r²SCAN gives Pd8Se [P-62m, no. 189] a NN Pd–Se separation of 2.59 Å and a d_NN(Pd–Pd) of 2.68 Å.
r2SCAN+rVV10 gives K2NiVSe4 [Fddd, no. 70] a hole eff. mass (a direction) of 2.1 m₀ and a hole effective mass along the b axis of 8.6 m₀.